First-principles data

Task: estimate the HSE06 result for a neutral Ca-on-In antisite (10-fold site) in CaCu4In8 (C2/m) (26-atom cell, from the pure elements) (remark: doubtful: it includes the strain energy of another functional's geometry).
Answer: formation energy E_f -0.23 eV